Computed values

Formula  System  Method  Remark  NQCC C_Q for ¹⁷O [MHz]
a-InGaZnO₄ (low density, 4.75 g/cc)  O atom (bonded to 2 In and 1 Ga at 1.82 to 2.22 Å) (the lower in coupling of 2 such), undefected host, quenched structure no. 2  r2SCAN with semicore states  such values missed their lab check; a learned potential made the glass; the sign means little, as η is near 1  -3.47